DFT results

Q: What does r2SCAN give for an O atom (bonded to 1 In and 2 Ga; 2.73 Å from the defect) at interstitial H (charge +1; as a hydroxyl; nearest metals In at 2.5 Å, In at 2.7 Å, In at 2.7 Å, In at 2.9 Å and Ga at 2.9 Å) in amorphous In-Ga-Zn oxide (In:Ga:Zn = 3:2:1) (remark: such values missed their lab check; a learned potential made the glass)?
A: The ¹⁷O quadrupole coupling constant (C_Q) is 5.32 MHz and the EFG asymmetry parameter η is 0.65.

Task: estimate the r2SCAN result for an O atom (bonded to 2 In and 1 Zn; 3.97 Å from the defect) at interstitial H (charge +1; as a hydroxyl; nearest metals Ga at 2.3 Å, Zn at 2.4 Å, Ga at 2.7 Å, Zn at 2.9 Å and Ga at 3.6 Å) in amorphous In-Ga-Zn oxide (In:Ga:Zn = 1:1:2) (remark: such values missed their lab check; a learned potential made the glass).
Answer: ¹⁷O quadrupole coupling constant (C_Q) 5.92 MHz and EFG asymmetry parameter η 0.15

Task: estimate the HSE06 on r²SCAN geometries result for an O atom (bonded to 1 Ga and 2 Zn at 1.80 to 1.89 Å) in amorphous oxide with a metal composition of In:Ga:Zn = 3:1:2 (defect-free, quenched sample 6) (remark: such values missed their lab check; a learned potential made the glass).
Answer: ¹⁷O quadrupole coupling constant (C_Q) 4.98 MHz

Task: estimate the r2SCAN result for an O atom (neighbours Zn at 1.96 Å (which has 4 O), Zn at 2.02 Å (4 O), In at 2.26 Å (5 O), In at 2.27 Å (6 O); 2.52 Å from the defect) at an O vacancy (charge +2; the missing O was bonded to 2 In and 1 Zn; nearest metals In at 2.1 Å, Zn at 2.2 Å, In at 2.3 Å, Zn at 2.9 Å and In at 2.9 Å) in amorphous In-Zn-O with In:Zn = 1:1 (remark: such values missed their lab check; a learned potential made the glass).
Answer: ¹⁷O quadrupole coupling constant (C_Q) -2.77 MHz and EFG asymmetry parameter η 0.41